Calculated properties

When the (10-11) surface of Hf2BAs in P63/mmc is calculated with r2SCAN, the surface energy is 2.00 J/m².
When rhombohedral Ba-Pt-Au compound BaPt$_{2}$Au(10$\bar{1}$7) surface in R$\bar{3}$m, rhombohedral is calculated with r2SCAN, the surface energy is 0.93 J/m².
When the (221) surface of MnAl3N4 in P-43m is calculated with r2SCAN, the surface energy is 1.99 J/m².
We ran r2SCAN on the (112) surface plane of tetragonal lanthanum aluminate (LaAlO$_{3}$) in I4/mcm, tetragonal and found that its surface energy is 1.67 J/m².
When the (010) surface plane of monoclinic barium ruthenium oxide (BaRu$_{2}$O$_{8}$) in C2/m, monoclinic is calculated with r2SCAN, the surface energy is 0.09 J/m².
When the (100) surface of HfPdGe in F-43m is calculated with r2SCAN, the surface energy is 1.86 J/m².
We ran r2SCAN+rVV10 on the (012) surface plane of orthorhombic barium strontium bismuth fluoride (Ba$_{6}$SrBi$_{3}$F$_{8}$) in Pbam, orthorhombic and found that its surface energy is 0.66 J/m².
We ran r2SCAN on the (011) surface plane of monoclinic lead rhenium oxide (Pb$_{2}$Re$_{2}$O$_{9}$) in C2/c, monoclinic and found that its surface energy is 0.06 J/m².
When the (0001) surface plane of hexagonal barium magnesium molybdenum oxide (BaMgMo$_{3}$O$_{8}$) in P6$_{3}$mc, hexagonal is calculated with r2SCAN (remark: may be polar), the surface energy is 0.71 J/m².
When hexagonal Mo$_{2}$Si$_{3}$As$_{3}$SeS$_{3}$(10$\bar{1}$3) surface in P$\bar{6}$, hexagonal is calculated with r2SCAN+D4 (remark: may be polar), the surface energy is 0.86 J/m².
We ran r2SCAN on a (114) slab of tetragonal ordered ZnSn0.5Si0.5Sb2 in I-4 and found that its surface energy is 0.60 J/m².
We ran r2SCAN+rVV10 on the (3-1-21) surface of CsTl3Sn4S6 in R3 and found that its surface energy is 0.26 J/m².
We ran r2SCAN on the (010) surface plane of orthorhombic tantalum aluminum silicide (TaAlSi) in Cmcm, orthorhombic and found that its surface energy is 1.79 J/m².
We ran r2SCAN on the (100) surface of Cd2ZnGaSi2As5S in P1 and found that its surface energy is 0.55 J/m².
We ran r2SCAN on the (001) surface plane of orthorhombic calcium tungstate (CaWO$_{4}$) in Cmcm, orthorhombic and found that its surface energy is 0.47 J/m².
We ran r2SCAN on monoclinic SrYAlTiO$_{6}$(111) surface in Pc, monoclinic and found that its surface energy is 1.43 J/m².